Within OFR2, a substitutional Y impurity at the Hf site (next to 9 Hf, 1 Mo and 4 Pd) in tetragonal PdMoHf4 [P4/mmm] (substitution level 1/16) is found to have a density of states within about 0.4 eV of the Fermi level of 1.218 states/eV per atom.